{"compound": "BiCl3", "space_group": "Pm-3m, No. 221", "system": "+1% equibiaxial strain in (001)", "method": "GGA-PBE", "energy relative to the unstrained structure [meV per atom]": 2.158, "mean in-plane stress (negative in compression) [GPa]": 0.866}
{"compound": "BaPbZr2O6", "space_group": "Pmm2, No. 25", "system": "+3% equibiaxial strain in (001)", "method": "SevenNet-0 (machine-learned potential)", "energy relative to the unstrained structure [meV per atom]": 20.35, "mean in-plane stress (negative in compression) [GPa]": 6.873}
{"compound": "Y2Fe5Ni5", "space_group": "Amm2, No. 38", "system": "+3% equibiaxial strain in (001)", "method": "MACE-MPA-0 (machine-learned potential)", "energy relative to the unstrained structure [meV per atom]": 17.11, "mean in-plane stress (negative in compression) [GPa]": 6.069}
{"compound": "MoSTe", "space_group": "R3m", "system": "-3% biaxial strain in the (0001) plane", "method": "PET-OMAD-S+D3(BJ) (machine-learned potential)", "energy relative to the unstrained structure [meV per atom]": 28.46, "mean in-plane stress (negative in compression) [GPa]": -7.875}
{"compound": "WMoC", "space_group": "P3m1, No. 156", "system": "[1-100] axis strained uniaxially by -3%", "method": "PET-OMat-S (machine-learned potential)", "energy relative to the unstrained structure [meV per atom]": 14.04, "uniaxial stress (tension positive) [GPa]": -11.68}
{"compound": "Cd3ZnSe4", "space_group": "Cm, No. 8", "system": "+2% equibiaxial strain in (010)", "method": "Stillinger-Weber (force field)", "energy relative to the unstrained structure [meV per atom]": 7.309, "mean in-plane stress (negative in compression) [GPa]": 2.183}
{"compound": "Mn2FeCo", "space_group": "Pmmm", "system": "+1% biaxial strain in the (001) plane", "method": "SevenNet-l3i5 (machine-learned potential)", "remark": "doubtful: it relaxed to a cell whose proportions differ from the given one's by over 8%", "energy relative to the unstrained structure [meV per atom]": 3.804, "mean in-plane stress (negative in compression) [GPa]": 5.456}
{"compound": "NaBaZrBiO6", "space_group": "F-43m, No. 216", "system": "-2.4% equibiaxial strain in (001)", "method": "GGA-PBE", "energy relative to the unstrained structure [meV per atom]": 17.96, "mean in-plane stress (negative in compression) [GPa]": -8.382}
{"compound": "GdCo2Si2", "space_group": "I4/mmm", "system": "+2.4% uniaxial strain along [001]", "method": "MACE-MPA-0 (machine-learned potential)", "energy relative to the unstrained structure [meV per atom]": 3.548, "uniaxial stress (tension positive) [GPa]": 3.219}
{"compound": "Mo2ReS5Se", "system": "two-dimensional structure, under an in-plane biaxial strain of +0.8%", "method": "CHGNet 0.3.0 (machine-learned potential)", "energy relative to the unstrained structure [meV per atom]": 1.606, "mean in-plane 2D stress (positive = tensile) [N/m]": 1.012}
{"compound": "Hg2SSe", "space_group": "P3m1", "system": "+1% biaxial strain in the (0001) plane", "method": "Stillinger-Weber (force field)", "energy relative to the unstrained structure [meV per atom]": 1.616, "mean in-plane stress (negative in compression) [GPa]": 0.967}
{"compound": "Mg2CdZn2O5", "space_group": "R3m, No. 160", "system": "[11-20] axis strained uniaxially by -2%", "method": "SevenNet-0+D3(BJ) (machine-learned potential)", "energy relative to the unstrained structure [meV per atom]": 1.564, "uniaxial stress (tension positive) [GPa]": -1.969}